Calculated properties

r2SCAN on HSE06 geometries run on monoclinic ZrO2 [P21/c], N on O's site next to interstitial H, charge -1, spin 1/2, on the O site with 3 Zr at a mean 2.09 Å, about C1 symmetry, nucleus: Zr with 6 O at 2.13 to 2.28 Å, 1 N at 2.17 Å and 1 H at 2.41 Å, with the most spin (remark: not checked against measurements; this charge is never the stable one) finished: quadrupole coupling eQVzz/h of ⁹¹Zr = 21.3 MHz
HSE06 ΔSCF on r2SCAN+rVV10 geometries run on (101)-oriented α-cristobalite SiO₂ with a single-silanol surface concentration of 4.9 × 10¹⁴ cm⁻², surface O atom (bonded to Si, and to Mg of the adsorbate; 0.3 Å below the adsorbate-free surface's top heavy atom) beside the adsorbed product of the step Mg-O-H* + Hf(NMe2)4 → Mg-O-Hf(NMe2)3* + HNMe2 (earlier: MgCp2 binds at O-H and loses Cp as CpH, then H2O replaces the grafted group's Cp with OH, releasing CpH), at a coverage of 0.61/nm² (remark: its lab check passed, but had no case like this; the product may have lower forms) finished: core-level O 1s binding energy (from the vacuum level of the adsorbate-free surface, calibrated to one measured line) = 535.73 eV, core-level O 1s binding-energy shift (relative to the substrate's own line) = -2.23 eV